DFT results

* Ir(111), with a quarter layer of O in fcc hollows (2×2), N atom (bonded to 2 C and Zr; N-C 1.45 Å, N-Zr 2.11 Å) of intact adsorbed ZrCp(NMe2)3, coverage 0.98 per nm²: r2SCAN ΔSCF on r2SCAN+rVV10 geometries (remark: not checked against measurements) initial-state part of the N 1s shift (relative to N bonded to 2 C and Zr in gaseous ZrCp(NMe2)3, a mean over 3 such atoms, after adding the adsorbate-free surface's work function) 1.56 eV
* cubic BN (F-43m) with S on 1.56% of the N sites (1.3×10²¹ cm⁻³), periodic array of neutral dopants, at the undoped r2SCAN lattice, no spin-orbit coupling: TASK on r2SCAN geometries (remark: not checked against measurements) electron Fermi energy (EF − Ec) with the donors replaced by host atoms and their electrons compensated by jellium 0.510 eV
* Pd_4 supported on CH3-passivated Si(111), every top-layer Si atom capped by a single CH3, lowest-energy structure found, unreacted with the surface: r2SCAN+rVV10 (remark: this method missed its lab check; may include a change of the surface itself; an atom lies within the surface; the lowest form lies wholly beneath the top layer; includes a change of depth between the clusters; rests on an intact structure that is metastable against reacting with the surface; the flat form isn't level) detachment energy of one atom to an isolated adatom 5.95 eV
* Al2Pt [Fm-3m, cubic], Sn_Pt, rich limits from the elemental reference phases or the onset of spontaneous vacancy formation, neglecting secondary compound phases: RPBE on r2SCAN geometries (remark: not checked against measurements) defect formation energy of dissolved Sn, Pt-rich chemical potentials, bulk Sn reference 2.76 eV, defect formation energy of dissolved Sn, Al-rich chemical potentials, bulk Sn reference 0.13 eV
* clean α-Al2O3(0001) slab, Br atom (bonded to Ti) of intact adsorbed TiBr4, surface concentration Γ = 0.73 nm⁻²: r2SCAN on r2SCAN+rVV10 geometries (remark: partly dissociated, with a bond stretched by over 18%) Br Bader charge (ground state) -0.47 e, QTAIM charge of Br in the presence of the core hole, including the hole's charge 0.08 e, number of electrons gained by the adsorbate on core-hole formation from Bader analysis, which overestimates the charge transfer 0.27
* In-doped polar orthorhombic ZrO2 (Pca2₁) with In on 6.25% of cation sites and charge-compensating vacancies on 1.56% of O sites, epitaxially strained to the (001) plane of the polar phase at +2% biaxial strain, in its own lowest-energy orientation, single Zr30In2O63 SQS: r²SCAN (remark: not checked against measurements) energy above the polar Pca2_1 film -12.9 meV per formula unit
* ferroelectric orthorhombic (Pca2_1) Hf0.5Zr0.5O2(001) sandwiched between short-circuited Si-terminated CoSi2(001) electrodes, 8 cation planes thick, ordered alloy, fluorite-type CoSi2 strained to fit the film, abrupt single-domain model, polarization counted from cubic fluorite, with 1/2 N added for each outermost cation at its top interface, polarized toward the top interface: LDA on r2SCAN+rVV10 geometries (remark: the same calculation in HSE06 missed its lab check; the electrode is strained by up to 5.1%) electron Schottky barrier height with polarization pointing away from the interface 1.14 eV, electron injection barrier at the electrode to which the polarization points 0.74 eV, p-type SBH (polarization away from the interface) 2.83 eV, hole barrier Φh at the interface with positive bound polarization charge 3.24 eV
* a-HfO2 (6.7 F/nm²), C atom (bonded to 2 H, C and Al; C-C 1.54 Å, C-Al 2.01 Å) of intact adsorbed AlEt3, surface concentration Γ = 0.84 nm⁻²: r2SCAN on r2SCAN+rVV10 geometries (remark: one small patch, and a learned potential made the glass; the surface is metastable, as it has a lower form) C Bader charge (ground state) -0.67 e, QTAIM charge of C in the presence of the core hole, including the hole's charge -1.31 e, number of electrons gained by the adsorbate on core-hole formation from Bader analysis, which overestimates the charge transfer 0.14
* wurtzite GaN [P63mc, hexagonal], Be_Ga-v_N, total magnetization (μB): 0 for q = +2, 1 for q = +1: r²SCAN (remark: one charge is never the lowest (negative U); such values missed their lab check) emission linewidth at 0 K for electron capture by the +2 charge state 0.40 eV
* the aqueous cleavage of the Ge-H bond of GeH(SiH3)2-H (a cluster model of SiGe) by OH⁻ with N(CH3)4⁺, 3 further explicit waters, etchant at 1 mol/L, its parts already together, direct path with no adduct: r2SCAN-D4/SMD//B3LYP-D4 (remark: this method missed its lab check; the change with temperature is unreliable; rough, as its top isn't a saddle; ωB97M-V's barriers for Ge and SiGe are far above those from measured etch rates) common logarithm of the transition-state theory (TST) rate per bond per second with 1 molar pre-associated etchant at 80 °C -8.1
* Ge(100)-p(2×2) (clean, buckled dimers), band of the symmetric Si-C stretch of CH3 bonded to Si (one mode per cell) at the reacting site after the step SiMe3(NMe2) → SiMe3* + NMe2*, cell area 1.3 nm²: GGA-PBEsol (remark: the product may have lower forms) ω_harm 607 cm-1
* scission of surface-bound HCOOH into surface-bound HCO and OH on Rh(111) predosed with F to 9.9 atoms/nm², surface cell area 1.01 nm²: r2SCAN+rVV10//rev-vdW-DF2 (remark: the same calculation in rev-vdW-DF2 missed its lab check on clean surfaces' barriers; the layer rearranges into a higher form than its reference, and a lower one may exist; the slab's lower magnetic state isn't used; the clean surface's value is doubtful) TS energy shift, covered minus clean surface, gas-referenced 0.75 eV
* SiH3SiH2* on Ru(0001) bearing 3.1 pre-adsorbed N,N′-dimethylacetamidinate (Me-amd) ligands per nm², 1.59 nm² cell, Me-amd: N,N'-dimethylacetamidinate: rev-vdW-DF2 (remark: this method missed its lab check on clean surfaces; an adsorbate has partly split) energy of formation from SiH4(g) and H2(g) -3.12 eV
* CuInP2S6-type monolayer of CuBiP2S6, nonpolar reference, at the polar phase's lattice: DFT-LDA (remark: not checked against measurements) total energy minus that of the polar form 198.11 meV per 10-atom cell
* C2H2* dissociation to 2 CH* on the Si termination of Mo3Si(110), precovered with 17.7 Si per nm², surface cell area 1.35 nm²: rev-vdW-DF2 (remark: the surface itself rearranges; the search may have missed a lower arrangement of the layer; the barrier may be too low, as DFT didn't follow the whole path) dTS(C–C) of the breaking bond 2.76 angstrom, ν_imag of the transition state (magnitude, slab frozen) 158 cm-1, net Bader charge of the adsorbate at the transition state -3.07 e, ZPE(TS) − ZPE(reactant state) -0.10 eV
* the reaction Sc(N(CH3)2)3* → Sc(N(CH3)2)2* + N(CH3)2* on Al/Sc-terminated Al3Sc(111) precovered with 10.3 H per nm², 2.03 nm² cell: rev-vdW-DF2 (remark: this method missed its lab check on clean surfaces' barriers; the surface itself rearranges) activation barrier relative to the adsorbed reactant 0.96 eV
* monoclinic ZrO2, C_O, O site, CN = 3 (Zr), d_avg = 2.09 Å, M = 2 μB (q = +2), 1 μB (q = +1), metastable at q = +1: DD-r2SCAN (remark: one charge is never the lowest (negative U); the spin is unsure; such barriers missed their lab check, and real ones can be far lower) Marcus electron-capture barrier, q = +2 0.52 eV
* rearranged configuration of a-SiO2 with free surface OH after HCl adsorption at 0.7 molecules/nm², 1.45 nm² surface cell: HSE06//r2SCAN+rVV10 (remark: a rebuilt layer, which a real surface needn't reach; one patch of a glass that a learned potential made) vacuum level shift relative to the unmodified surface, referenced to the electrostatic potential deep in the slab 0.04 eV
* reaction Ru(acac)2(CO)2* → Ru(CH3C(O)CC(CH3)O)(acac)(CO)2* + H* on Al-terminated RuAl(100) precovered with 2.5 CH3 per nm², 1.61 nm² cell, acac: acetylacetonate: r2SCAN+rVV10//rev-vdW-DF2 (remark: the same calculation in rev-vdW-DF2 missed its lab check on clean surfaces' barriers; the barrier may be far too high, as the path may not begin at the reactant's lowest pose) activation barrier relative to the adsorbed reactant 1.46 eV
* c-Ge (Fd-3m) at a substitutional Pb doping level of 3.4×10²⁰ cm⁻³ (atomic fraction 0.781%), periodically repeated neutral dopants, lattice constants fixed at the undoped r2SCAN values, no SOC, L-point conduction band edge: LAK on r2SCAN geometries (remark: not checked against measurements) Ec(Γ) − E_CBM in the undoped host 0.032 eV, doping shift ΔEΓ − ΔEc of the CB valley at Γ relative to the band edge 0.002 eV, position of the conduction band's Δ minimum (k = 0.81 ΓX) with respect to Ec before doping 0.300 eV, doping-induced change in the Δ-valley energy (k = 0.81 ΓX) relative to the conduction band edge 0.000 eV
* amorphous indium gallium oxide with an atomic In:Ga ratio of 2:1, O atom (bonded to 2 In and 1 Ga; 2.89 Å from the defect) at an O vacancy (charge 0; the missing O was bonded to 2 In and 1 Ga; nearest metals Ga at 1.6 Å, In at 2.0 Å, In at 2.6 Å, In at 3.1 Å and In at 3.4 Å): r²SCAN (remark: not checked against measurements; a learned potential made the glass; with the core hole its sign may differ) initial-state ΔBE(O 1s) vs. the O mean in the defect-free film -0.36 eV, O 1s binding energy shift without final-state effects, relative to the same atom in the absence of the defect -0.01 eV
* V_Ga near the Si3N4/Al0.25Ga0.75N interface on the polar faces of Al0.25Ga0.75N, 5.8 Å into the Al0.25Ga0.75N from interface 1, the metal face, (0001), of Al0.25Ga0.75N against Si3N4, at a site bonded to 4 N, Fermi level at the VBM of Al0.25Ga0.75N, against α-Ga: HISS (remark: one site in one model; the defect moves or rebonds away from this site; a hybrid's energy for a metal is a doubtful reference; not checked against measurements) defect formation energy E_f for q = +4 2.94 eV, defect formation energy E_f for q = +3 3.58 eV, defect formation energy E_f for q = +2 5.09 eV
* CuAu-type GaInAs2, Zn_Ga-H_i, ordered alloy, lowest-energy configuration for each charge state: HSE (remark: not checked against measurements) algebraically smallest eigenvalue of Pij, the elastic dipole tensor, in the 0 charge state (positive if the crystal expands) 3.5 eV, median of the three elastic dipole tensor eigenvalues for the defect with charge 0 (positive when the crystal tends to expand) 3.6 eV, highest principal component of the elastic dipole tensor, P_max (charge state 0, positive for expansion of the host) 6.9 eV
* cubic Y2O3, Si_Y, Y site, CN = 6 (O), d_avg = 2.28 Å, M = 0 μB (q = -1), 1 μB (q = -2), metastable at q = -2: HSE (remark: it has rearranged away from the named sites; from an extrapolated curve; such barriers missed their lab check, and real ones can be far lower) classical barrier for electron capture at charge state -1 (configuration-coordinate diagram) 0.28 eV, Marcus electron-capture barrier, q = -1 0.28 eV